Calculations on Fm-3m NiSi2(111) on P63/mmc La(0001) with r²SCAN+rVV10 yield a work of separation per unit area of 3.21 J/m², a shortest nearest-neighbor distance across the interface of 2.97 angstrom and a contact potential difference V_CPD of 1.22 eV.

Calculations on LaCd(110) (Pm-3m)/CaZrO3(100) (Pnma) with r²SCAN+rVV10 yield a shortest nearest-neighbor distance across the interface of 2.40 angstrom and an interface dipole potential of 0.901 eV.

Calculations on Ti2CN [R-3m] with DFT-r2SCAN yield a magnetic moment per atom of 0.0 μB per atom.

With DFT-r2SCAN, we obtain for Ti5Te4 [I4/m] an incompressibility of 41 GPa.

Calculations on IrSi(101) (Pnma)/AlInAs2(001) (P-4m2) [zincblende (100)] with r²SCAN+rVV10 yield a shortest nearest-neighbor distance across the interface of 2.42 angstrom and an interface dipole potential of 1.17 eV.

Calculations on Ta2Si(112) (I4/mcm)/GeSb2Te4(0001) (R-3m) with r²SCAN+rVV10 yield a shortest nearest-neighbor distance across the interface of 2.73 angstrom and an interface dipole potential of -0.783 eV.

With r²SCAN+rVV10, we obtain for Ta2AlC(0001) (P63/mmc)/GaSe(0001) (P63/mmc) a shortest nearest-neighbor distance across the interface of 2.54 angstrom and an interface dipole potential of 0.0350 eV.

With r²SCAN+rVV10 with HSE06 band edges, we obtain for R-3 MgTiO3(01-12) on Pnnm OsAs2(010) a valence band offset of MgTiO3 with respect to OsAs2 of -2.74 eV and a conduction band offset of MgTiO3 with respect to OsAs2 of 1.27 eV.

Calculations on HfPdSn(110) (F-43m)/TiO2(110) (P42/mnm) with r²SCAN+rVV10 yield a work of separation per unit area of 2.14 J/m², a shortest nearest-neighbor distance across the interface of 1.94 angstrom and an interface dipole potential of -0.586 eV.

Calculations on the β-(Al0.125Ga0.875)2O3/β-(Al0.375Ga0.625)2O3 heterojunction on β-Ga2O3(010) with a dielectric-dependent hybrid + spin-orbit coupling yield a conduction band offset of β-(Al0.375Ga0.625)2O3 with respect to β-(Al0.125Ga0.875)2O3 of 0.523 eV, a theoretical energy gap of β-(Al0.125Ga0.875)2O3 of 5.24 eV and a theoretical energy gap of β-(Al0.375Ga0.625)2O3 of 5.78 eV.

With r²SCAN+rVV10, we obtain for Au(111) (Fm-3m)/ZrS3(001) (P21/m) (remark: this method failed a lab check: work of separation) a work of separation per unit area of 0.601 J/m².

Calculations on Al(111) (Fm-3m)/Ta3AlC2(0001) (P63/mmc) with r²SCAN+rVV10 yield a work of separation per unit area of 4.06 J/m², a shortest nearest-neighbor distance across the interface of 2.68 angstrom and a contact potential difference V_CPD of -0.993 eV.